Simulation summary

At the HSE06 level, interstitial H near the interface between nitrided SiO<sub>2</sub> and the polar faces of 4H-SiC (2.1 Å into the 4H-SiC from interface 2, the C face, (000-1), of 4H-SiC against nitrided SiO2, bonded to 1 C at charge +1, bonded to 1 C at charge -1) (remark: one site in one model; this method missed its lab check) shows a transition level above valence band of amorphous SiO2 (0/-1) of 3.85 eV and a transition level below conduction band of amorphous SiO2 (0/-1) of 3.62 eV.